Calculated properties

1. MoSi2 in I4/mmm, off-center substitutional S at the Mo site: r²SCAN ΔV_rel, 225-site supercell 7.5 Å3, nearest defect atom–Si distance 2.08 angstrom, S defect-atom offset from the site center, Δr 0.85 angstrom, QTAIM charge of the S defect atom -1.58 e
2. single adatom of Ru on W(110) with one quarter of its top-layer sites taken by Ni: r2SCAN+rVV10 (remark: not checked against measurements; the added element's arrangement is assumed) minimum activation energy for surface diffusion by hopping 0.924 eV, surface exchange barrier 1.316 eV
3. clean Ru(0001) surface, NH3 adsorbed on a full inhibitor layer of bis(dimethylamino)dimethylsilane (bound by SiMe2(NMe2)2 → SiC6H17N2* + ½ H2; 1.9 per nm²), lateral cell area: 1.57 nm²: transition-state theory on rev-vdW-DF2//r2SCAN+rVV10 (remark: r2SCAN+rVV10 missed its lab check on layers' densities and losses; the reference surface relaxed to a lower form) log10 of the molecular desorption rate constant in s⁻¹ at 150 °C 12.6
4. CSi in F-43m, C primary knock-on atom (PKA), E_recoil = 20.6 eV, single run, T = 0 K, N = 184 atoms, CN = 4 (Si), PKA direction [0.17 -1 0.01], 48° off the PKA→Si bond vector, impact parameter b = 0.7 Å to C 4.3 Å ahead: r2SCAN molecular dynamics E_pot(t = 2.51 fs) − E_pot(perfect crystal) 2.39 eV, E_pot(t = 3.17 fs) − E_pot(perfect crystal) 3.59 eV, E_pot(t = 5.3 fs) − E_pot(perfect crystal) 7.42 eV, E_pot(t = 7.76 fs) − E_pot(perfect crystal) 9.78 eV, E_pot(t = 10.54 fs) − E_pot(perfect crystal) 10.57 eV, E_pot(t = 16.77 fs) − E_pot(perfect crystal) 13.94 eV
5. gaseous AuCl(C2H4), name: chloro(ethylene)gold: PBE0-D3(BJ)//ωB97X-D3(BJ) (remark: not checked against measurements) vertical ionization potential 9.61 eV, adiabatic IE 9.59 eV, vertical electron affinity 0.12 eV, electron affinity (adiabatic) 0.87 eV, vertical detachment energy (VDE) of the anion 2.25 eV
6. gas-phase oxidative addition RhCp(CO) + H2O → RhHCp(OH)(CO): r2SCAN-D4//ωB97X-D3(BJ) (remark: the same calculation in ωB97M-V missed its lab check on activation energies) ΔH‡(298 K) relative to separated reactants on the singlet surface -17.1 kJ mol⁻¹
7. gas-phase reaction TiCl2(OiPr)2 → TiCl(OiPr)2 + Cl: PBE0-D3(BJ) bond dissociation enthalpy, ΔH_298 404.7 kJ mol⁻¹, entropy of reaction, ΔS_rxn (T = 298 K, P = 1 bar) 147 J/(mol K)
8. splitting of Mo(OH)Cl3* into co-products MoCl3* and OH* on the (110) face of molybdenum: r2SCAN+rVV10//rev-vdW-DF2 (remark: the same calculation in rev-vdW-DF2 missed its lab check; the path may rise further; only an estimate, as no saddle converged; further bonds break past the saddle; the top lies below the separated reactants or products) activation barrier relative to the adsorbed reactant 0.32 eV
9. *SiHCl → *SiCl + *H over Co(0001): rev-vdW-DF2 (remark: not checked against measurements) reaction energy E_rxn, non-interacting separate adsorbates -0.61 eV
10. β-N4Si3 in P63/m, substitutional yttrium impurity at the silicon site (Y_Si), most stable configuration of each charge state: HSE06 (remark: the supercell may bias an open shell's anisotropy; a charge isn't stable at this strain; not checked against measurements) defect level E(+1/0) − E_v, (001) biaxial strain of -2% 0.587 eV
11. gas-phase reaction MoOCl4 + cyclo[CH2SiH2CH2SiH2] → MoO(CH2SiH2CH2SiH2Cl)Cl3, second reactant: a molecular model of a carbosilane ring of two Si; surface modeled: a low-k organosilicate: ωB97X-D3(BJ) net atomic charge of Mo in the product from Hirshfeld population analysis 0.80 e, Hirshfeld charge q(Si) at the product's reaction site 0.35 e
12. clean α-Al2O3(0001) slab, C atom (bonded to N and 3 C; C-N 1.50 Å, C-C 1.52 to 1.53 Å) of intact adsorbed W(NtBu)2(NMe2)2, areal coverage of 0.73 per square nanometer: r2SCAN on r2SCAN+rVV10 geometries ground-state Bader charge of C 0.37 e, Bader charge of C with the core hole (hole charge included) -0.70 e, ΔN_Bader of the adsorbate (core-hole state minus ground state, overestimates charge transfer) 0.15
13. RhSi(201) surface in Pnma, outer planes as cut: Rh/Si/Si/Rh at depths of 0.0/0.3/0.7/1.1 Å, axes: 5.6 × 3.1 × 6.4 Å: optB88-vdW//rev-vdW-DF2 (remark: not checked against measurements) E_vac − E_F 4.84 eV
14. Cu2O(100) with a bridging OH density of 5.6 nm⁻², as a model of the native oxide on Cu, HfCl4 adsorbed on a full inhibitor layer of bis(dimethylamino)dimethylsilane (bound by SiMe2(NMe2)2 + H* → SiC4H12N* + C2H7N; 1.4 per nm²), lateral cell area: 1.43 nm²: r2SCAN+rVV10 (remark: not checked against measurements) molecular adsorption energy, E(surface + molecule) − E(surface) − E(molecule) -1.78 eV
15. a shorted capacitor of tetragonal (P4mm) KNbO3 (001) between V(001) electrodes, 17 cation planes thick, ending in NbO2, bcc V strained to fit the film, abrupt single-domain model: r2SCAN+rVV10 (remark: this method missed its lab check; the electrode is strained by up to 5.8%; sensitive to spin; carriers spilled into the film in r2SCAN+rVV10, so barriers and fields reflect a pinned band edge, not the interface; includes any change in the interface's bonding) Φ_n(P away from electrode) − Φ_n(P toward electrode) 0.73 eV, ferroelectric modulation of the electron barrier height after scaling to a thick film (polarisation away from minus towards the electrode) 1.01 eV, λ_eff 0.118 angstrom
16. a-In-Zn-O (cation ratio In:Zn = 1:1), In atom (bonded to 5 O; 3.09 Å from the defect) at an O vacancy holding one H (charge +1; as H on metal; the missing O was bonded to 1 In and 3 Zn; nearest metals Zn at 1.9 Å, Zn at 2.0 Å, Zn at 2.1 Å, Zn at 2.7 Å and In at 3.0 Å): LAK on r2SCAN geometries (remark: such values missed their lab check, which had only other elements; a learned potential made the glass; includes a lasting rearrangement of the glass; the sign means little, as η is near 1) indium-115 quadrupolar coupling C_Q 202 MHz
17. isolated neutral Be–Pt atom pair, lowest-energy electronic solution found, head-on encounter, energy as E_CM: scalar-relativistic ωB97M-V (remark: not checked against measurements; lacks spin-orbit coupling, which matters here) classical turning point at 1 eV 1.426 angstrom, classical turning point at 3 eV 1.360 angstrom, classical turning point at 10 eV 1.219 angstrom, classical turning point at 30 eV 1.034 angstrom, classical turning point at 100 eV 0.799 angstrom
18. gas-phase dissociative electron attachment e⁻ + n-C3F7I → C2F5 + CF2I⁻, parent molecule: heptafluoro-1-iodopropane: r2SCAN-D4//ωB97X-D3(BJ) (remark: not checked against measurements) thermodynamic threshold energy at 0 K 1.02 eV
19. I-Si(100) surface (2×1, 1 I on each dimer atom), etch step (*Si)2(*SiI)SiI + I2(g) → (*Si)(*SiI)SiI2 + *SiI (I2 breaking the Si-Si back bond), periodic slab with a lateral area of 1.18 nm²: HSE06-D3(BJ)//r2SCAN+rVV10 (remark: not checked against measurements; includes the strain of a crowded layer) E_ads of the reactant (negative if bound) -0.41 eV
20. amorphous phase of In-Ga-Zn-O with 1:1:2 cation stoichiometry, O atom (bonded to 1 In, 1 Ga and 2 Zn; 3.01 Å from the defect) at an O vacancy holding one H (charge -1; as H on metal; the missing O was bonded to 3 In and 1 Zn; nearest metals Zn at 1.9 Å, In at 2.2 Å, In at 2.6 Å, In at 3.1 Å and Zn at 3.7 Å): LAK on r2SCAN geometries (remark: such values missed their lab check; a learned potential made the glass; metals trap two of the electrons, and in HSE06 such forms are almost never as stable as charge +1; includes a lasting rearrangement of the glass) ¹⁷O quadrupole coupling C_Q (eQV_zz/h) -1.85 MHz
21. amorphous phase of In-Ga-Zn-O with 2:1:1 cation stoichiometry, O atom (of a hydroxyl; neighbours Zn at 2.10 Å (which has 4 O), In at 2.21 Å (5 O), In at 2.28 Å (5 O); H at 1.007 Å; 1.01 Å from the defect) at interstitial H (charge +1; as a hydroxyl; nearest metals Ga at 2.5 Å, Zn at 2.6 Å, In at 2.7 Å, Zn at 2.8 Å and In at 3.0 Å): r²SCAN (remark: not checked against measurements; a learned potential made the glass; includes a lasting rearrangement of the glass; without the cell's charged background, about 0.2 eV higher per unit of positive charge; with the core hole its sign may differ) O 1s binding energy shift without final-state effects, relative to the O average in the defect-free film 0.70 eV, O 1s binding energy shift without final-state effects, relative to the same atom in the absence of the defect 1.12 eV
22. gaseous Mo(C4H6)(CO), name: (butadiene)(carbonyl)molybdenum: PBE0-D3(BJ)//ωB97X-D3(BJ) (remark: not checked against measurements; a ground state's spin is unsure) adiabatic IE 6.60 eV, electron affinity (adiabatic) 0.83 eV, vertical detachment energy (VDE) of the anion 0.84 eV
23. a-In-Ga-O (cation ratio In:Ga = 3:1), O atom (bonded to 2 In and 1 Ga; to 3 In and 1 Ga without the defect; 2.39 Å from the defect) at an O vacancy (charge 0; the missing O was bonded to 4 In; nearest metals In at 1.9 Å, In at 2.1 Å, In at 2.3 Å, In at 3.0 Å and Ga at 3.2 Å): LAK on r2SCAN geometries (remark: such values missed their lab check; a learned potential made the glass; it may ionize in a larger cell) ¹⁷O quadrupole coupling C_Q (eQV_zz/h) 3.90 MHz
24. (100) HfF4 surface, reaction Hf* + 4 F* + 3 Sn(acac)2(g) → Hf vacancy + HfF(acac)3(g) + 3 SnF(acac)(g) at a top Hf atom (originally bonded to 6 F), lateral cell area of 1.52 nm²: HSE06-D3(BJ)//r2SCAN+rVV10 (remark: r2SCAN+rVV10 missed its lab check on which materials etch) energy of the overall reaction per atom removed 2.30 eV
25. bare NiSi(010), in the setting Pnma, whose b is the shortest axis, surface Ni atom (bonded to 4 Si, and to Xe of the adsorbate; 0.1 Å above the adsorbate-free surface's top heavy atom) beside reacted XeF2 (split into Xe (on Ni) and 2 × F (on Si)), coverage 0.89 per nm²: r2SCAN+rVV10 (remark: the thin slab distorts; the surface is metastable, as it has a lower form; other products may be lower) d_min(Ni–Si) 2.21 angstrom, d_max(Ni–Si) 2.35 angstrom, d(Ni–Xe_ads) 2.91 angstrom
26. Ta(HBr)(NH2)Br3 adsorbed on N-terminated ε-TaN(10-11): rev-vdW-DF2 d_min(Ta–N), adsorbate Ta to surface N 2.17 angstrom, minimum Ta-Ta bond length between adsorbate and surface 2.84 angstrom, d_min(Br–Ta), adsorbate Br to surface Ta 2.64 angstrom, d_min(N–Ta), adsorbate N to surface Ta 2.16 angstrom, longest intra-adsorbate Ta-Br bond length 3.10 angstrom, intra-adsorbate Br–H bond length 1.45 angstrom
27. the gas-phase reaction RuH2(PF3)4 → RuH(PF3)4 + H: ωB97M-V//PBE0-D3(BJ) (remark: not checked against measurements) 298 K enthalpy of reaction 321.9 kJ mol⁻¹
28. Hf–O bond cleavage in Hf(OH)3-OHf(OH)3 (a cluster model of HfO2) by H3PO4 in aqueous solution, 1 M etchant, 3 more waters treated explicitly, bond from the metal to the incoming group forms first: B3LYP-D4/C-PCM (remark: this method missed its lab check; a lower path may exist; the metal has fewer neighbors than in many solids, so may react far more easily than its film; the metal may hold too few waters; ωB97M-V's barriers on metals are below measured ones; forms with a further bridge, which can be much lower, were left out) ΔG(lower → upper point) at T = 25 °C using the barrier-determining pair from ωB97M-V 37.4 kJ mol⁻¹
29. an N vacancy near the interface of Al2O3 on Al0.25Ga0.75N(0001), 1.5 Å into the Al0.25Ga0.75N from interface 1, the Ga face, (0001), of Al0.25Ga0.75N against Al2O3, at a site bonded to 1 Al + 3 Ga: HISS (remark: one site in one model; a metastable level in HSE06; the same calculation in HSE06 missed its lab check) Fermi level position above the Al0.25Ga0.75N VBM where the stable charge state changes between 0 and -1 3.88 eV
30. isolated neutral He–Sc atom pair, lowest-energy electronic solution found, head-on encounter, energy as E_CM: scalar-relativistic ωB97M-V (remark: not checked against measurements) classical turning point at 1000 eV 0.2064 angstrom, classical turning point at 3000 eV 0.1055 angstrom
31. hydrogen interstitial defect in amorphous In-Ga-Zn oxide of metal composition In:Ga:Zn = 5:1:3, site-averaged value: DD-PBE0 (remark: a learned potential made the glass; leaves out levels buried in the valence band, so may be too shallow) filled Kohn-Sham defect level of H relative to the conduction band minimum (CBM) in the -1 charge state -2.32 eV
32. non-crystalline GeO2, reaction Ge-O + HF → Ge-F + H-O of one molecule with one Ge-O bond, for one representative 1.75 Å Ge–O bond, attacked Ge coordinated by 4 O, leaving O by 2 Ge, Ge–O–Ge angle 132°: PBE0-D3(BJ) on r2SCAN+rVV10 geometries (remark: not checked against measurements; a learned potential made the glass) energy of the unreacted molecule adjacent to the bond vs. the isolated molecule and guest-free glass -0.33 eV